1. Sc2ZrTlP2S2 (R-3m): DFT-r2SCAN modulus of rigidity (G) 48 GPa, elastic modulus 119 GPa
2. KMnTe2 (I-4m2): DFT-r2SCAN modulus of rigidity (G) 9 GPa, elastic modulus 23 GPa
3. Mn3In3TiSbO12 (R3): r2SCAN+U modulus of rigidity (G) 71 GPa, elastic modulus 186 GPa
4. Li3V4B10F2 (R-3m): DFT-r2SCAN modulus of rigidity (G) 120 GPa, elastic modulus 292 GPa